Computed values

Task: estimate the r²SCAN with spin–orbit coupling result for TiV2Cr2 [Cmcm].
Answer: orbital moments (spins along c, Ti) 0.004 μB and orbital moments (spins along a, Ti) 0.003 μB

Task: estimate the r²SCAN with spin–orbit coupling result for tetragonal MnFe2ZnC [P4/mmm].
Answer: orbital moments (spins along [1 −1 0.97], Mn) 0.005 μB, orbital moments (spins along [1 −1 0.97], Fe) 0.046 μB, orbital moments (spins along [110], Mn) 0.010 μB and orbital moments (spins along [110], Fe) 0.045 μB